Simulation summary

Q: What does r2SCAN+rVV10 with HSE06 band edges give for the point defect Hᵢ in orthorhombic diantimony triselenide (remark: a lower state may be missing)?
A: The highest stable charge is 1 e and the lowest stable charge is -1 e.

Q: What does r2SCAN ΔSCF on r2SCAN+rVV10 geometries give for a surface Ti atom (bonded to 5 O, and to Cl of the adsorbate; 0.8 Å below the adsorbate-free surface's top heavy atom; one of 3 alike) beside intact adsorbed ZrCl4 on bare anatase TiO2(101) (coverage 0.86 per nm²) (remark: its lab check passed, but had no case like this; less sure for a transition metal in a compound)?
A: The initial-state part of the Ti 2p3/2 shift (relative to the substrate's own line) is 0.00 eV.